Computed values

When ZnIn2Se3S (space group Cm) is calculated with B1WC (remark: doubtful: it includes the strain energy of another functional's geometry), the excess enthalpy over a mechanical mixture of P-42m ZnIn2Se4 and P-42m ZnIn2S4 is 2.716 meV atom⁻¹.